Q: What does r2SCAN+rVV10 on rev-vdW-DF2 geometries give for an ordered monolayer of the carboxylic acid C7H6O2 (R-COOH → RCOO* + ½ H2, R = phenyl) on pristine TiN(100) (areal density 4.48 nm⁻², 2-molecule supercell) (remark: this kind of calculation missed its lab check; such changes were mostly too negative)?
A: The change in work function on coating is -0.08 eV.

Task: estimate the r2SCAN+rVV10 result for the band of the bend of SiH bonded to C and two Si (mixed with the C-Si stretch of SiH2 bonded to C and Si; skeletal bend at C bonded to four Si; the 2nd highest in wavenumber of 3 such; one mode per cell) at the reacting site after the step Si2H6(g) → Si2H5* + H* (at the two atoms of one dimer (bare Si and bare C)) on clean (2 × 1) Si(001) surface (supercell cross-section 2.4 nm²) (remark: not checked against measurements; this method's intensities are noisy on Si and Ge, and weak ones by twofold or more; the product may have lower forms).
Answer: infrared intensity (per cell, field normal to the surface) 1.7 km/mol

Task: estimate the ωB97M-V//ωB97X-D3(BJ) result for gaseous GeMeF (name: fluoro(methyl)germanium) (remark: not checked against measurements).
Answer: vertical ionization energy 9.28 eV, adiabatic ionization energy 9.02 eV, vertical electron affinity 0.45 eV, adiabatic electron affinity 0.58 eV and anion vertical detachment energy 0.68 eV

Task: estimate the r2SCAN+rVV10 result for SiMe2(NMe2)2 adsorbed on a free monolayer of MoS2 (molecular adsorption, coverage 0.72 nm⁻²).
Answer: deformation energy of the surface 0.00 eV, deformation energy of the adsorbate 0.08 eV, interaction energy of the deformed adsorbate and surface -0.62 eV and nonlocal dispersion term of the adsorption energy -0.47 eV

Q: What does transition-state theory with Eckart tunneling on r2SCAN-D4//ωB97X-D3(BJ) give for the vapor-phase conversion of BCl3 and Zn(C2H5)2 into BCl2CH2CH3 and Zn(C2H5)Cl by exchange of ligands (remark: not checked against measurements)?
A: The log10 of the rate constant in cm³ molecule⁻¹ s⁻¹ (100 °C, high-pressure limit) is -16.6, the log10 of the rate constant in cm³ molecule⁻¹ s⁻¹ (200 °C, high-pressure limit) is -16.3, the log10 of the rate constant in cm³ molecule⁻¹ s⁻¹ (300 °C, high-pressure limit) is -16.0 and the log10 of the rate constant in cm³ molecule⁻¹ s⁻¹ (400 °C, high-pressure limit) is -15.8.

Task: estimate the ωB97X-D3(BJ) result for gaseous Zr(NHMe)4⁻ (doublet, anion of: tetrakis(methylamido)zirconium) (remark: more diffuse functions might bind the anion more; the ion is at best metastable).
Answer: zero-point energy 5.736 eV

Task: estimate the r2SCAN+rVV10 with PBEsol's Born charges and ε∞ result for a (111) MgO/BeO superlattice in the rock-salt structure (alternating 3 and 1 cation layers, zero-stress cell, space group C2/m, pseudocubic axes a ≤ b ≤ c, single domain, 0 K, constant strain) (remark: not checked against measurements; the rock-salt cell is probably only metastable; r2SCAN+rVV10 misses the rise in permittivity seen in real (Be,Mg)O films).
Answer: mean static permittivity 10.9, static permittivity normal to the layers 10.9, static permittivity along a 8.43, static permittivity along b 12.1 and static permittivity along c 12.1

Q: What does optB88-vdW//rev-vdW-DF2 give for Cu(111) slab with an Al(CH3) adsorbate layer (cell cross-section 0.9 nm^2) (remark: not checked against measurements; lies above a mixture of thinner and denser layers in rev-vdW-DF2)?
A: The mean formation energy per adsorbate (3.3 per nm², against Al(s), CH4(g) and H2(g)) is -0.23 eV and the mean formation energy per adsorbate (11.1 per nm², against Al(s), CH4(g) and H2(g)) is 0.34 eV.

Q: What does HSE give for N atom adsorbed on the surface of a freestanding 1T-SnS2 monolayer (remark: the same atoms are lower as another defect; not checked against measurements)?
A: The formation energy when neutral (from N2 gas) is 2.97 eV.

Task: estimate the LAK on r2SCAN geometries result for crystalline germanium (Fd-3m) with 3.4×10²⁰ cm⁻³ of aluminum impurities occupying 0.781% of the lattice sites (periodic dopants in charge state q = 0, undoped lattice parameters from r2SCAN, w/o SOC, CB edge taken as Ec(L)) (remark: the same calculation in HSE06 missed its lab check).
Answer: rise of the absorption edge (undoped host with as many holes in rigid bands) 0.406 eV, optical effective mass (undoped host with as many holes in rigid bands) 0.279 m_e and unscreened plasma energy (undoped host with as many holes in rigid bands) 1.30 eV

Task: estimate the transition-state theory on RPBE with r2SCAN+rVV10's prefactor result for an Al monomer at a step with a close-packed edge row on Al(100) (remark: the same calculation in r2SCAN+rVV10 missed its lab check on barriers).
Answer: rate per path of descending the step by a hop (25 °C) 45 s⁻¹, rate per path of descending the step by a hop (100 °C) 8000 s⁻¹, rate per path of descending the step by a hop (250 °C) 2.9e+06 s⁻¹ and rate per path of descending the step by a hop (400 °C) 7.7e+07 s⁻¹

Task: estimate the optB88-vdW//r2SCAN+rVV10 result for the reaction MoCl5 → MoCl4* + Cl* at a full inhibitor layer of butanethiol (bound by BuSH + OH* → C4H9S* + H2O; 3.0 per nm²), less one molecule per cell, on hydroxylated m-ZrO2(-111) with 4.5 × 10¹⁴ bridging OH/cm² (simulation cell cross-section 1.33 nm²) (remark: not checked against measurements).
Answer: reaction energy (from the separated reactants to the adsorbed products) -2.03 eV